First-principles data

formula, space group, system, theory, remark, isotropic ¹⁷⁷Hf hyperfine coupling a [MHz], axial ¹⁷⁷Hf hyperfine coupling b (A∥ = a + 2b) [MHz]
monoclinic HfO₂, -, "(F_O + Sc_Hf) complex, charge -1, spin 1/2, on the O site with 3 Hf at a mean 2.08 Å, about C1 symmetry, nucleus: Hf with 7 O at 2.07 to 2.24 Å, 3.22 Å from the atom with the most spin", HSE06, "hardly checked against measurements for such a metal; the orbital term is left out, and may be large; the isotropic part lacks core polarization", -18.6, 5.70
β-Si3N4, P63/m, "Hf on Si's site next to a vacancy of N, charge -2, spin 1/2, on the N site with 3 Si at a mean 1.74 Å, about Cs symmetry, nucleus: Hf with 3 N at 2.06 to 2.07 Å, part of the defect and with the most spin", HSE06, "hardly checked against measurements for such a metal; the orbital term is left out, and may be large; the isotropic part lacks core polarization", -9.07, 16.0